Simulation summary

We ran r2SCAN+rVV10 on a 3-layer stack of WSi2N4 in AbBcBbA BcCaCcB CbBaBbC stacking (stacking written from the bottom layer up, anion sites capitalized) (remark: not checked against measurements) and found that its interlayer binding energy (per interface) is 28.86 meV/Å², its electrostatic potential step (vacuum above minus below) is 133.2 mV and its out-of-plane 2D polarization (positive upward) is 1.179 pC/m.
When acetone adsorbed on Si(100)-(2×1), with one Cl on each dimer atom (adsorbed without dissociation, 0.85/nm²) is calculated with r2SCAN+rVV10 (remark: at best metastable, as a reacted form is lower in r2SCAN+rVV10), the net Bader charge on the adsorbate is 0.00 e and the vacuum level shift on adsorption is -0.28 eV.
When interstitial O in amorphous In-Ga-Zn oxide (In:Ga:Zn = 1:2:1) (at a site where it rests at charge 0 as a peroxide ion, with O bonded to Ga at 1.87 Å, Zn at 2.22 Å, and O bonded to Zn at 1.96 Å, In at 2.15 Å) is calculated with DFT-HSE06 (remark: a learned potential made the glass; not checked against measurements, and a related check on crystals missed; a single hole may be bound too weakly; one site in one model), the effective correlation energy U is -1.30 eV.
When Au5Sn (R32) (r2SCAN structure) is calculated with LAK, the ballistic conductance per area (across the (0001) plane) is 0.496 ×10¹⁵ S/m², the ballistic conductance per area (across the (10-10) plane) is 0.662 ×10¹⁵ S/m², the ballistic conductance per area (across the (11-20) plane) is 0.656 ×10¹⁵ S/m² and the ballistic conductance per area (across the (10-11) plane) is 0.640 ×10¹⁵ S/m².
When a free-standing (010) film of 6 cation layers cut from non-polar orthorhombic (Pbcn) Hf0.5Zr0.5O2 (indexed on a 4.9 × 5.7 × 5.2 Å cell, Hf and Zr in alternate planes, with 1 H2O taken up on each face per 26 Å² cell) is calculated with HSE06 on r2SCAN+rVV10 geometries (remark: not checked against measurements; it may have no barrier to the lower form; sensitive to the arrangement of H; only metastable; the k-mesh can miss a band edge), the ionisation energy (face with the higher vacuum level) is 8.31 eV, the ionisation energy (face with the lower vacuum level) is 7.94 eV, the electron affinity (face with the higher vacuum level) is 2.46 eV, the electron affinity (face with the lower vacuum level) is 2.09 eV and the calculated band gap (counting any surface states) is 5.85 eV.
We ran harmonic transition-state theory on r2SCAN+rVV10//rev-vdW-DF2 on the dissociation of adsorbed AlH2Cl into adsorbed AlHCl and H on Ru(0001) (remark: the same calculation in rev-vdW-DF2 missed its lab check on barriers) and found that its log10 of the backward rate constant in s⁻¹ (300 °C, per site at unit coverages) is 12.7 and its log10 of the reaction probability per collision from the gas (300 °C) is 0.0.
We ran r2SCAN+rVV10 on an unsupported 6-cation-layer (001) slab cleaved from ferroelectric o-HfO2 (Pca21) (polar direction [001], 1×2 periodicity, adsorbed F⁻ (positive face) and F substituting for lattice O (negative face), each at 1 per 52 Å² cell) (remark: not checked against measurements) and found that its polar displacement in the film's middle as a share of the bulk's (along the bulk's direction) is 65 %, its polar displacement of the cations relative to the anions in the film's middle (in-plane magnitude) is 0.021 Å and its polar displacement of the cations relative to the anions in the film's middle (toward the positive face) is 0.187 Å.
We ran r2SCAN+rVV10 on Ta adatom on a free-standing 1T-PtSe2 monolayer containing a single top-layer Se vacancy (deposited from above, final relaxed position) (remark: this method missed its lab check) and found that its height above the sheet's mid-plane is 1.07 Å.
We ran DFT-r2SCAN on the Al self-interstitial (Al_i) in Os2Al3 (I4/mmm) (remark: this method missed its lab check on diffusion in compounds; a lower path may exist; uses lower magnetic states in which it wasn't relaxed) and found that its migration barrier (along c) is 2.08 eV and its activation energy of diffusion, formation plus migration (along c, stoichiometric crystal at 300 °C) is 7.33 eV.
When H abstraction from adsorbed cyclopentadiene by the Mo(110) surface to form Cp(ads) and H(ads) is calculated with optB88-vdW//rev-vdW-DF2 (remark: not checked against measurements), the reaction energy (each species adsorbed separately) is -0.66 eV.
We ran DD-r2SCAN on O in an interstitial position complexed with a substitutional C impurity at the N site (O_i–C_N) in beta-Si3N4 (lowest-energy configuration for each charge state) (remark: not checked against measurements) and found that its relaxation volume (charge +1, Fermi level at the valence band top) is 12.7 Å³, its relaxation volume (charge +1, Fermi level at the conduction band bottom) is 15.0 Å³, its slope of the formation energy with tensile biaxial strain in the (001) plane (charge +1, Fermi level at the valence band top) is -516 meV/%, its slope of the formation energy with tensile strain under uniaxial stress along [100] (charge +1, Fermi level at the valence band top, minimum over orientations) is -193 meV/% and its slope of the formation energy with tensile strain under uniaxial stress along [100] (charge +1, Fermi level at the valence band top, maximum over orientations) is -103 meV/%.
We ran RPBE on the jump of one solute Pd atom into a neighboring W vacancy in W (Im-3m) (2.74 Å jump with fractional vector 0.5, 0.5, 0.5) (remark: not checked against measurements) and found that its energy barrier is 0.78 eV.
When a substitutional Pb impurity at the Al site (Pb_Al) in AlN is calculated with DFT-HSE06 (remark: a charge may not be stable; this method missed its lab check on levels), the zero phonon line (hole capture at charge 0) is 3.48 eV, the relaxation energy (hole capture at charge 0) is 0.89 eV, the mean phonon energy (hole capture at charge 0) is 75 meV, the lower bound on the Huang Rhys factor (hole capture at charge 0) is 12.0, the classical barrier to nonradiative capture (hole capture at charge 0) is 1.87 eV and the emission peak if radiative (hole capture at charge 0) is 2.58 eV.
When Mo_Al at the Σ3 (112)[1-10] STGB in CsCl-type RhAl (solute at its minimum-energy site, area per solute 0.87 nm²) is calculated with DFT-r2SCAN, the shortest Mo-Rh distance from the solute is 2.56 Å, the shortest Mo-Al distance from the solute is 2.58 Å, the Bader charge of the Mo solute is 0.42 e, the Hirshfeld magnetic moment of the Mo solute is 1.22 μB and the Voronoi volume of the Mo solute is 14.4 Å³.
We ran HSE06 ΔSCF on r2SCAN geometries on an O atom (neighbours Ga at 1.89 Å (which has 3 O), Zn at 2.02 Å (4 O), Zn at 2.04 Å (4 O), In at 2.26 Å (6 O); 2.75 Å from the defect) at interstitial H (charge -1; as H on metal; nearest metals Ga at 1.6 Å, Ga at 2.5 Å, Zn at 2.8 Å, Zn at 2.9 Å and Zn at 3.4 Å) in amorphous In-Ga-Zn oxide (In:Ga:Zn = 1:3:2) (remark: not checked against measurements; a learned potential made the glass; usually not the lowest form at this charge; includes a lasting rearrangement of the glass; without the cell's charged background, about 0.2 eV higher per unit of positive charge) and found that its core-level O 1s binding-energy shift (relative to its element's mean in the defect-free film) is -0.04 eV.
We ran RPBE on the bcc Mo(110) / 7.8 F atoms per nm² / fcc Cu(111) junction (listed from the bottom up, matched at 11:14 surface cells, strained by up to 1.7%, each crystal's close-packed rows turned from the last one's by 4°) (remark: the same calculation in r2SCAN missed its lab check; an idealized interface) and found that its work of separation (at the weakest cut) is 1.06 J/m².
We ran CCSD(T)//ωB97X-D3(BJ) on the gas-phase dissociative ionization e⁻ + GaEtCl → GaEt + Cl⁺ + 2 e⁻ (remark: not checked against measurements) and found that its thermochemical threshold energy at 0 K is 15.85 eV.
When LaAg2 (Imma) (r2SCAN-relaxed structure, a < b < c) is calculated with r2SCAN + SOC, the ballistic conductance per area (across the (111) plane) is 0.518 ×10¹⁵ S/m².
We ran DFT-HSE06 on interstitial Ta in trigonal Te (P3121) (remark: a lower state may be missing; a further charge may be stable; this method missed its lab check) and found that its lowest stable charge is -1 e.
When Ge-Ge bond cleavage in GeH(GeH3)2-GeH3 (a cluster model of germanium) by OH⁻ in aqueous solution (reactants plus 3 explicit H2O, etchant conc. 1 M, direct non-adduct route) is calculated with ωB97M-V/SMD//B3LYP-D4 (remark: this method missed its lab check; ωB97M-V's barriers for Ge and SiGe are far above those from measured etch rates), the Gibbs energy barrier at 25 °C (largest rise from the reactants or any minimum reached first) is 115.6 kJ/mol, the log10 of the Eyring rate per bond in s⁻¹ (25 °C, 1 mol/L of etchant) is -7.5 and the log10 of the second-order Eyring rate constant per bond in L mol⁻¹ s⁻¹ (25 °C, dilute limit) is -7.5.
When an ordered monolayer of the carboxylic acid C12H25NO2 (R-COOH → RCOO* + ½ H2, R = 11-aminoundecyl) on pristine (111) facet of Cu (4.55 molecules/nm², 1 per cell) is calculated with optB88-vdW on rev-vdW-DF2 geometries (remark: this kind of calculation missed its lab check; such changes were mostly too negative; noisy by about 0.05 eV), the change in work function on coating is -1.90 eV.
We ran RPBE + defect scattering theory on interstitial H in Ta (Im-3m) and found that its residual resistivity in the dilute limit is 0.680 μΩ cm per at.%.
When N on O's site in amorphous In-Zn oxide (In:Zn = 1:2) (at an O site originally bonded to Zn at 1.95 Å, Zn at 1.98 Å, In at 2.17 Å, In at 2.28 Å, Fermi level at the conduction band minimum, against ½N2 and ½O2) is calculated with DFT-r2SCAN (remark: a learned potential made the glass; not checked against measurements, and a related check on crystals missed; a single hole may be bound too weakly; one site in one model), the formation energy (charge 0) is 4.61 eV.
When dichlorobis(cyclopentadienyl)hafnium adsorbed on methylated a-SiO2 slab modeling SiOCH, bearing 2.8 Si-CH3 groups and 1.4 OH groups per nm² (A = 1.45 nm² per cell) is calculated with transition-state theory on rev-vdW-DF2//r2SCAN+rVV10 (remark: not checked against measurements; one patch of a glass that a learned potential made; the slab may have a lower form), the Arrhenius activation energy of molecular desorption (250 °C) is 0.71 eV, the log10 of the rate constant of molecular desorption in s⁻¹ (150 °C) is 9.9, the log10 of the rate constant of molecular desorption in s⁻¹ (250 °C) is 11.5 and the log10 of the rate constant of molecular desorption in s⁻¹ (350 °C) is 12.6.
We ran r2SCAN+rVV10 on SrTiO3 (perovskite, 4 f.u. cell, 1 Hf in place of Ti) ((001) epitaxial film at a biaxial misfit strain of 0%, P1 phase, pseudocubic axes chosen so that a ≤ b) (remark: not checked against measurements; for one orientation of the dopants; the cell is polar, so this may be a frozen ferroelectric's response; omits the quantum motion that keeps real SrTiO3 non-polar; includes local shifts around the defects) and found that its ionic polarization from formal charges is 12.2 μC/cm².
When Hf0.5Zr0.5O2, tetragonal, S.G. P42/nmc, 3.12% of cation sites occupied by Si (zero stress, one Zr16Hf15SiO64 special quasirandom structure (SQS)) is calculated with r2SCAN+rVV10, the mean Born effective charge of Si is 3.78 e, the mean Born effective charge of Hf is 5.30 e, the mean Born effective charge of Zr is 5.40 e and the mean Born effective charge of O is -2.65 e.
When pseudomorphic Cu on Ir(111) is calculated with r2SCAN+rVV10, the biaxial misfit strain (positive if stretched) (against its own fcc (111)) is 7.7 %.
We ran DFT-PBEsol on H migration by the interstitial mechanism in CaF2 (Fm-3m) (path: the lowest for long-range travel, charge -1) (remark: a rival form or path lies close; not checked against measurements) and found that its lowest principal value of the saddle's elastic dipole less the ground state's orientation average (positive if it expands the crystal) is 0.7 eV, its middle principal value of the saddle's elastic dipole less the ground state's orientation average (positive if it expands the crystal) is 2.9 eV and its highest principal value of the saddle's elastic dipole less the ground state's orientation average (positive if it expands the crystal) is 3.6 eV.
We ran HSE06 + one-dimensional multiphonon theory on Te on O's site in β-Ga2O3 (C2/m) (on the O site with 4 Ga neighbours at a mean 2.01 Å, net spin 0 μB at charge +6 and 1 μB at charge +5, in a metastable form at charge +5) (remark: it has rearranged away from the named sites; the same atoms are lower as another defect; one charge is never the lowest (negative U); an unsure charge correction; one vibration describes it poorly; from an extrapolated curve; such values missed their lab check badly, and real capture can be far faster) and found that its direct multiphonon capture cross-section at 300 K (electron capture at charge +6) is 2.4e-14 cm², its direct multiphonon capture cross-section at 150 K (electron capture at charge +6) is 3.7e-14 cm², its direct multiphonon capture cross-section at 450 K (electron capture at charge +6) is 2.2e-14 cm², its direct multiphonon capture coefficient at 300 K (electron capture at charge +6) is 5.4e-07 cm³/s and its activation energy of the capture cross-section near 300 K (electron capture at charge +6) is -0.01 eV.
We ran harmonic transition-state theory on r2SCAN+rVV10//rev-vdW-DF2 on the reaction SiI3OC(CH3)(CHC(CH3)(O))* → SiI2OC(CH3)(CHC(CH3)(O))* + I* on Ni/Si-terminated NiSi(111) (remark: the same calculation in rev-vdW-DF2 missed its lab check on barriers; a lower, chelated state may have been missed; the barrier may be too low, as DFT didn't follow the whole path) and found that its log10 of the forward rate constant in s⁻¹ (200 °C) is 11.2, its log10 of the forward rate constant in s⁻¹ (300 °C) is 11.5 and its log10 of the forward rate constant in s⁻¹ (400 °C) is 11.6.
We ran rev-vdW-DF2 on the reaction CH3NC(a) → CH2NC(a) + H(a) on RhSi(011) in the MnP structure with Si termination (axes b < a < c) (remark: this method missed its lab check) and found that its activation barrier from the adsorbed reactant is 1.26 eV.
We ran LAK on r2SCAN geometries on a Zn atom (neighbours O at 1.92, 1.94, 1.97 and 1.99 Å; nearest metal Ga at 3.16 Å; 2.46 Å from the defect) at interstitial H (charge +1; as a hydroxyl; nearest metals Zn at 2.5 Å, Zn at 2.7 Å, Ga at 2.8 Å, In at 2.8 Å and In at 2.9 Å) in amorphous indium gallium zinc oxide with an atomic ratio of In:Ga:Zn = 2:2:1 (remark: such values missed their lab check; a learned potential made the glass) and found that its quadrupole coupling C_Q of ⁶⁷Zn is -12.9 MHz and its field-gradient asymmetry η is 0.80.